According to PBE, trigonal BaSr2MgGe2O8 [P-3m1] (-1.5% (0001) biaxial strain) (remark: doubtful) has a hole mass (harmonic mean over directions) of 1.635 m_e.